First-principles data

compound, symmetry, functional, mean interband ε2 from 800 to 2500 nm
orthorhombic BiAu5Ag6, Cmmm, r²SCAN, 61
La2SeS, P4/mmm, r2SCAN+rVV10, 3.5
La2NiRh, Amm2, r²SCAN, 27
CaPd6Au5, Immm, r²SCAN, 31